Calculated properties

Q: What does HSE06 hybrid DFT give for a carbon dangling bond (three silicon neighbors) with added hydrogen near the interface between SiO₂ and the polar faces of 4H-SiC (model 3) (at a depth of 0.9 Å in 4H-SiC, measured from interface 2 between its C face (0001̄) and SiO₂) (remark: one site in one model; a lower structure may be missing; this method missed its lab check)?
A: The reaction energy of defect passivation against molecular H₂, with the Fermi level half the band gap above the 4H-SiC valence band edge (positive if endothermic, negative if exothermic) is -2.21 eV.